{"formula": "orthorhombic Pca2_1 Hf0.5Zr0.5O2 with Y and Ge on 12.5% and 6.25% of the cation sites and compensating V_O on 3.12% of the O sites", "case": "zero pressure, one Hf13Zr13Y4Ge2O62 SQS", "xc": "DFT-r2SCAN", "remark": "not checked against measurements", "direction-averaged optical permittivity": 4.65}
{"formula": "polar orthorhombic (Pca21) ZrO2 with Ta on 3.12% of the cation sites and N on 1.56% of the anion sites", "case": "stress-free, one quasi-random Zr31TaO63N cell", "xc": "r2SCAN+rVV10", "remark": "not checked against measurements", "direction-averaged optical permittivity": 5.14}
{"formula": "Ce-doped tetragonal HfO2 (P42/nmc) with 6.25% of the cation sites substituted", "case": "lattice-matched to the polar phase's (111) plane under +1% biaxial strain, own minimum-energy orientation, cation disorder from a single Hf30Ce2O64 SQS", "xc": "DFT (LDA)", "remark": "not checked against measurements; the tetragonal cell is distorted, and is tetragonal only on average", "direction-averaged optical permittivity": 5.35}
{"formula": "Lu- and Ta-codoped o-ZrO2 (Pca2₁), Lu at 6.25% and Ta at 6.25% of the cation sublattice", "case": "zero pressure, one Zr28Lu2Ta2O64 SQS", "xc": "DFT-HSE06", "remark": "not checked against measurements", "direction-averaged optical permittivity": 4.67}
{"formula": "tetragonal (P42/nmc) HfO2 with Ca on 3.12% of the cation sites and compensating vacancies on 1.56% of the O sites", "case": "clamped to the polar phase's (111) plane at +3% biaxial strain, in its own lowest orientation, one quasi-random Hf31CaO63 cell", "xc": "DFT-r2SCAN", "remark": "not checked against measurements; the tetragonal cell is distorted, and is tetragonal only on average", "direction-averaged optical permittivity": 4.64}
{"formula": "t-phase HfO2 (P42/nmc) with 6.25% Er (cation-site basis) and 1.56% compensating O vacancies (O-site basis)", "case": "lattice-matched to the polar phase's (111) plane under -2% biaxial strain, own minimum-energy orientation, cation disorder from a single Hf30Er2O63 SQS", "xc": "DFT-PBEsol", "remark": "not checked against measurements; the tetragonal cell is distorted, and is tetragonal only on average", "direction-averaged optical permittivity": 5.03}
{"formula": "tetragonal P42/nmc phase of Hf0.25Zr0.75O2 with 1.56% of the O sublattice left vacant without charge compensation", "case": "zero pressure, one Zr24Hf8O63 SQS", "xc": "r2SCAN+rVV10", "remark": "not checked against measurements", "direction-averaged optical permittivity": 5.21}
{"formula": "t-phase Hf0.5Zr0.5O2 (P42/nmc) with 18.8% Sm (cation-site basis) and 4.69% compensating O vacancies (O-site basis)", "case": "zero pressure, one Hf13Zr13Sm6O61 SQS", "xc": "r2SCAN+rVV10", "remark": "not checked against measurements; the tetragonal cell is distorted, and is tetragonal only on average; nearer to cubic than to tetragonal", "direction-averaged optical permittivity": 4.78}
{"formula": "tetragonal (P42/nmc) HfO2 with Lu on 6.25% of the cation sites and Nb on 6.25% of the cation sites", "case": "stress-free, one quasi-random Hf28Lu2Nb2O64 cell", "xc": "DFT-r2SCAN", "remark": "not checked against measurements; the tetragonal cell is distorted, and is tetragonal only on average; the cell is held, and may deform if free", "direction-averaged optical permittivity": 4.77}
{"formula": "tetragonal (P42/nmc) Hf0.5Zr0.5O2 with La on 6.25% of the cation sites, Sc on 6.25% of the cation sites and compensating vacancies on 3.12% of the O sites", "case": "stress-free, one quasi-random Hf14Zr14La2Sc2O62 cell", "xc": "DFT-PBEsol", "remark": "not checked against measurements; the tetragonal cell is distorted, and is tetragonal only on average", "direction-averaged optical permittivity": 5.28}
{"formula": "P21/c-phase ZrO2 with 12.5% of the cation sites taken by Y and 6.25% of the anion sites taken by F", "case": "zero pressure, one Zr28Y4O60F4 SQS", "xc": "DFT-PBEsol", "remark": "not checked against measurements", "direction-averaged optical permittivity": 5.01}
{"formula": "ZrO2, tetragonal, S.G. P42/nmc", "case": "ε_xx = ε_yy = +3% referred to the polar phase's (111) plane, this phase's own lowest-energy orientation", "xc": "r2SCAN+rVV10", "remark": "not checked against measurements; the tetragonal cell is distorted, and is tetragonal only on average; the atoms moved further after the cell was relaxed, which leaves some stress", "direction-averaged optical permittivity": 4.98}
{"formula": "polar orthorhombic (Pca21) HfO2 with Yb on 6.25% of the cation sites and compensating vacancies on 1.56% of the O sites", "case": "stress-free, one quasi-random Hf30Yb2O63 cell", "xc": "DFT-r2SCAN", "remark": "not checked against measurements", "direction-averaged optical permittivity": 4.64}
{"formula": "monoclinic (P21/c) HfO2 with La on 12.5% of the cation sites and compensating vacancies on 3.12% of the O sites, with the dopants clustered on neighbouring sites", "case": "Hf28La4O62 supercell, zero stress", "xc": "DFT-r2SCAN", "remark": "not checked against measurements", "direction-averaged optical permittivity": 4.49}
{"formula": "polar orthorhombic (Pca21) ZrO2 with Er on 12.5% of the cation sites and compensating vacancies on 3.12% of the O sites", "case": "stress-free, one quasi-random Zr28Er4O62 cell", "xc": "DFT-HSE06", "remark": "not checked against measurements; a more distorted form of the stress-free polar phase is lower", "direction-averaged optical permittivity": 4.51}
{"formula": "Lu- and Nb-codoped o-HfO2 (Pca2₁), Lu at 12.5% and Nb at 12.5% of the cation sublattice", "case": "zero pressure, one Hf24Lu4Nb4O64 SQS", "xc": "DFT-HSE06", "remark": "not checked against measurements", "direction-averaged optical permittivity": 4.53}
{"formula": "monoclinic (P21/c) HfO2 with Sn on 3.12% of the cation sites", "case": "stress-free, one quasi-random Hf31SnO64 cell", "xc": "DFT (LDA)", "remark": "not checked against measurements", "direction-averaged optical permittivity": 4.98}
{"formula": "t-phase ZrO2 (P42/nmc) with 12.5% Ga (cation-site basis) and 3.12% compensating O vacancies (O-site basis)", "case": "lattice-matched to the polar phase's (111) plane under +2% biaxial strain, own minimum-energy orientation, cation disorder from a single Zr28Ga4O62 SQS", "xc": "DFT-r2SCAN", "remark": "not checked against measurements; the tetragonal cell is distorted, and is tetragonal only on average", "direction-averaged optical permittivity": 4.85}
{"formula": "monoclinic (P21/c) Hf0.5Zr0.5O2 with C on 3.12% of the cation sites", "case": "stress-free, one quasi-random Zr16Hf15CO64 cell", "xc": "DFT (LDA)", "remark": "not checked against measurements", "direction-averaged optical permittivity": 5.04}
{"formula": "Ti-doped tetragonal Hf0.5Zr0.5O2 (P42/nmc) with 12.5% of the cation sites substituted", "case": "lattice-matched to the polar phase's (111) plane under 0% biaxial strain, own minimum-energy orientation, cation disorder from a single Hf14Zr14Ti4O64 SQS", "xc": "DFT-PBEsol", "remark": "not checked against measurements; the tetragonal cell is distorted, and is tetragonal only on average", "direction-averaged optical permittivity": 5.51}
{"formula": "Si-doped tetragonal Hf0.5Zr0.5O2 (P42/nmc) with 6.25% of the cation sites substituted", "case": "lattice-matched to the polar phase's (111) plane under -2% biaxial strain, own minimum-energy orientation, cation disorder from a single Hf15Zr15Si2O64 SQS", "xc": "DFT (LDA)", "remark": "not checked against measurements; the tetragonal cell is distorted, and is tetragonal only on average", "direction-averaged optical permittivity": 5.19}
{"formula": "polar orthorhombic (Pca21) ZrO2 with Gd on 3.12% of the cation sites, Sc on 3.12% of the cation sites and compensating vacancies on 1.56% of the O sites", "case": "stress-free, one quasi-random Zr30GdScO63 cell", "xc": "DFT-HSE06", "remark": "not checked against measurements", "direction-averaged optical permittivity": 4.62}
{"formula": "monoclinic (P21/c) HfO2 with In on 3.12% of the cation sites and Ta on 3.12% of the cation sites", "case": "stress-free, one quasi-random Hf30InTaO64 cell", "xc": "DFT-r2SCAN", "remark": "not checked against measurements", "direction-averaged optical permittivity": 4.57}
{"formula": "Si-doped tetragonal ZrO2 (P42/nmc) with 6.25% of the cation sites substituted", "case": "lattice-matched to the polar phase's (001) plane under -3% biaxial strain, own minimum-energy orientation, cation disorder from a single Zr30Si2O64 SQS", "xc": "DFT (LDA)", "remark": "not checked against measurements; the tetragonal cell is distorted, and is tetragonal only on average", "direction-averaged optical permittivity": 5.38}